Calculated properties

| compound | space group | case | theory | surface energy σ [J/m2] |
|---|---|---|---|---|
| tetragonal MgTaNi<sub>2</sub>(110) surface | P4/mmm | 6.5 Å thick | PET-OMat-S (machine-learned potential) | 1.6 |
| tetragonal FrLiMgTe<sub>2</sub>(100) surface | I-4m2 | 13.9 Å thick | HSE06 | 0.4 |